Computed values

We ran harmonic transition-state theory on optB88-vdW//rev-vdW-DF2 on SiI4(ads) → SiI3(ads) + I(ads) on Si-terminated tetragonal MoSi2(112) (remark: the same calculation in rev-vdW-DF2 missed its lab check on barriers; the saddle is mainly another motion than the bond's breaking) and found that its common logarithm of the rate constant of the back reaction in s⁻¹ per site, at 300 °C and unit coverages is 3.5 and its log10 of the reactive uptake coefficient per gas-surface collision at T = 300 °C is 0.0.
When loss of one H from SiH2OC(CF3)(CHC(CF3)(O))* to form SiHOC(CF3)(CHC(CF3)(O))* and H* on rhodium (111) is calculated with harmonic transition-state theory on RPBE//rev-vdW-DF2 (remark: no saddle, as the path falls straight to the products; a reactant or product has no intact minimum; further bonds break past the saddle), the common logarithm of the rate constant of the back reaction in s⁻¹ per site, at 300 °C and unit coverages is 11.4.
When the reaction SiH3SiHSiH3* → SiH3SiH* + SiH3* on Si/Ti-terminated C54-TiSi2(131) (axes a < b < c) is calculated with harmonic transition-state theory on r2SCAN+rVV10//rev-vdW-DF2 (remark: the same calculation in rev-vdW-DF2 missed its lab check on barriers; an adsorbate has partly split; the saddle has no imaginary mode on a rigid slab; the barrier may be too low, as DFT didn't follow the whole path), the common logarithm of the rate constant of the back reaction in s⁻¹ per site, at 300 °C and unit coverages is 4.4.
We ran harmonic transition-state theory on RPBE//rev-vdW-DF2 on the reaction Al(C2H5)3* + TiI4* → Al(C2H5)3I* + TiI3* on Al-terminated Al3Ti(110) (remark: only an estimate, as no saddle converged; a reactant or product has no intact minimum) and found that its common logarithm of the rate constant of the back reaction in s⁻¹ per site, at 300 °C and unit coverages is 8.7.